Simulation summary

Task: estimate the PBEsol ΔSCF on r2SCAN+rVV10 geometries result for an O atom (in Br2HHfO; bonded to H and Hf) of the adsorbed product of the step O-HfBr3* + H2O → O-HfBr2(OH)* + HBr (earlier: HfBr4 binds at O-H and loses Br as HBr) on hydroxylated monoclinic HfO2(-111), with 2.3 terminal OH and 2.3 bridging OH per nm² (coverage 0.76 per nm²) (remark: not checked against measurements; the product may have lower forms).
Answer: core-level O 1s binding-energy shift (relative to O bonded to 2 H in gaseous H2O) -3.26 eV

Q: What does PBEsol ΔSCF on HSE06 geometries give for an O atom (bonded to 1 H at 0.96 Å and 2 Hf at 2.10 to 2.15 Å; bonded to the added H; 0.5 Å into the monoclinic HfO2 from the interface) at interstitial H (charge +1; 0.4 Å into the amorphous SiO2 from the interface) in a stack of interface model of monoclinic HfO2(001) on a-SiO2 (remark: atoms' shifts narrowly missed their lab check; one small model of the interface)?
A: The core-level O 1s binding-energy shift (relative to the same atom without the defect) is 2.53 eV, the initial-state part of the O 1s shift (relative to the same atom without the defect) is 1.69 eV and the final-state (screening) part of the O 1s shift (relative to the same atom without the defect) is 0.84 eV.

Q: What does PBEsol ΔSCF on r2SCAN+rVV10 geometries give for an O atom (in CH3O3S; bonded to S, and to La of the surface; accepting an H bond from O) of the adsorbed product of the step OH* + MeSO3H → O3SMe* + H2O on hydroxylated hexagonal La2O3(0001), with 10.0 OH per nm² (coverage 0.83 per nm²) (remark: its lab check passed, but had no case like this; one of several forms of this termination; the surface is metastable, as it has a lower form; the substrate's O line converged slowly; the product may have lower forms; a little less sure, as it converged slowly)?
A: The core-level O 1s binding-energy shift (relative to the substrate's own line) is 3.79 eV.

Task: estimate the LAK ΔSCF on r2SCAN geometries result for an O atom (neighbours Zn at 2.02 Å (which has 5 O), In at 2.22 Å (6 O), In at 2.24 Å (6 O), In at 2.32 Å (6 O); 2.56 Å from the defect) at interstitial H (charge -1; as H on metal; nearest metals Ga at 1.6 Å, In at 2.5 Å, In at 2.8 Å, In at 3.1 Å and Ga at 3.2 Å) in amorphous InGaZnO4 (remark: not checked against measurements; a learned potential made the glass; usually not the lowest form at this charge; without the cell's charged background, about 0.2 eV higher per unit of positive charge).
Answer: core-level O 1s binding-energy shift (relative to its element's mean in the defect-free film) -0.69 eV

Task: estimate the LAK ΔSCF on r2SCAN geometries result for an O atom (neighbours Ga at 1.82 Å (which has 4 O), In at 2.08 Å (5 O), In at 2.13 Å (5 O)) in amorphous indium gallium oxide with an atomic In:Ga ratio of 3:1 (undefected host, quenched structure no. 3) (remark: not checked against measurements; a learned potential made the glass).
Answer: core-level O 1s binding-energy shift (relative to its element's mean in the defect-free film) 0.21 eV

Q: What does HSE06 ΔSCF on r2SCAN geometries give for the carbon-carbon pair (C_{O}–C_{O}) in beta-gallium(III) oxide [C2/m, No. 12] (charge -2, on the O site with 3 Ga at 1.84 to 1.94 Å, atom: O with 4 Ga at 1.89 to 2.28 Å, 2.8 Å from the defect) (remark: such values missed their lab check)?
A: The core-level O 1s binding-energy shift (relative to the same site in the perfect crystal) is -1.30 eV and the core-level O 1s binding-energy shift (relative to the mean over O's sites in the perfect crystal) is -1.20 eV.

Q: What does r2SCAN ΔSCF on HSE06 geometries give for an O atom (bonded to 2 Si at 1.65 Å with an angle of 116°; 3.9 Å from the defect's centre; 4.2 Å into the amorphous SiO2 from the interface) at a Si dangling bond (backed by three C) with added F (charge 0; 0.5 Å into the amorphous SiO2 from the interface) in a stack of SiO2 film on (1-100)-oriented 4H-SiC (remark: atoms' shifts narrowly missed their lab check; one small model of the interface)?
A: The core-level O 1s binding-energy shift (relative to the same atom without the defect) is -0.08 eV.

Q: What does LAK ΔSCF on r2SCAN geometries give for an O atom (bonded to 1 Si at 1.61 Å and 1 Ru at 1.99 Å with an angle of 121°; 2.0 Å into the amorphous SiO2 from the electrode's outer plane) in a stack of amorphous SiO2 between Ru(0001) electrodes with 1.1 more O per nm² (remark: atoms' shifts narrowly missed their lab check; one small model of the interface; the shift's zero is unsure by a few tenths of an eV)?
A: The core-level O 1s binding-energy shift (relative to the mean line 3 to 5.5 Å from the metal in the amorphous SiO2) is -2.82 eV.